First-principles data

EAM (force field) run on Mg3Cu5 in C222, No. 21, -2% [001] uniaxial strain finished: energy difference ΔE with respect to the unstrained lattice = 1.137 meV per atom, uniaxial stress (+ tensile, − compressive) = -1.241 GPa
PBE run on NdZn2Ge2 in I4/mmm, at 0.5 GPa finished: lattice parameter a = 4.166 Å, lattice parameter c = 11.30 Å, ρ = 7.114 g/cm^3, average nearest-neighbor distance ⟨dNN⟩ = 2.711 Å, mean bond length between the Nd site and its 16 nearest neighbours = 3.364 Å